Simulation summary

La₂AsSe in P4/mmm was studied in r2SCAN+rVV10, where its density equals 6.24 g/cm³, its cohesive energy equals 5.66 eV/atom and its states at Fermi level equals 0.363 per eV per atom.

Ca2MgIr2 in Immm was studied in r2SCAN meta-GGA, where its density equals 7.57 g/cm³, its energy above competing phases equals 15 meV/atom, its cohesive energy equals 4.45 eV/atom and its states at Fermi level equals 0.51 per eV per atom.

Within r2SCAN meta-GGA, Y₂Ir₂Cd in Immm is found to have a density of 10.49 g/cm³, an energy above competing phases of -35 meV/atom, a cohesive energy of 5.47 eV/atom and a states at Fermi level of 0.60 per eV per atom.

Within r2SCAN meta-GGA, CeMg₂Si₂ in P4/mmm is found to have a density of 3.89 g/cm³, an energy above competing phases of -17 meV/atom, a cohesive energy of 3.83 eV/atom and a states at Fermi level of 0.51 per eV per atom.

BaRhIn₂ in Cmcm was studied in r2SCAN+rVV10, where its density equals 7.64 g/cm³, its energy above competing phases equals -19 meV/atom, its cohesive energy equals 3.93 eV/atom and its states at Fermi level equals 0.42 per eV per atom.

AlB2-type zirconium diboride was studied in r2SCAN+rVV10, where its density equals 6.09 g/cm³, its energy above competing phases equals -283 meV/atom, its cohesive energy equals 7.25 eV/atom and its states at Fermi level equals 0.09 per eV per atom. As measured, it has a density of 6.09 g/cm³ (X-ray density) and a cohesive energy of 484.15 kcal/mol (derived from formation enthalpy at 298 K).

ordered Cd₀.₂₅Zn₀.₇₅Se in P4̄3m was studied in r2SCAN meta-GGA, where its density equals 5.37 g/cm³, its energy above competing phases equals 14 meV/atom and its cohesive energy equals 2.76 eV/atom.

Within DFT (PBEsol), Na₇Lu₈PdS₁₆ in R3m is found to have a density of 5.37 g/cm³ and a states at Fermi level of 0.21 per eV per atom.

zinc-blende ZnS in F4̄3m was studied in r2SCAN meta-GGA, where its density equals 4.13 g/cm³, its energy above competing phases equals -599 meV/atom and its cohesive energy equals 3.19 eV/atom. Experiment gives it a density of 4.1 g/cm³ (zinc blende, average for mineral) and a cohesive energy of 609 kJ/mol (zinc blende).

AcMg₂Ga₂ in P4/mmm was studied in r2SCAN meta-GGA, where its density equals 5.65 g/cm³, its cohesive energy equals 2.98 eV/atom and its states at Fermi level equals 0.48 per eV per atom.

Ga₂₇SiAs₂₆ in F4̄3m was studied in r2SCAN meta-GGA, where its density equals 5.22 g/cm³, its energy above competing phases equals 12 meV/atom, its cohesive energy equals 3.31 eV/atom and its states at Fermi level equals 0.13 per eV per atom.

Sc₂Au₂Sn in P4/mbm was studied in r2SCAN meta-GGA, where its density equals 9.83 g/cm³, its energy above competing phases equals 50 meV/atom, its cohesive energy equals 4.44 eV/atom and its states at Fermi level equals 0.34 per eV per atom.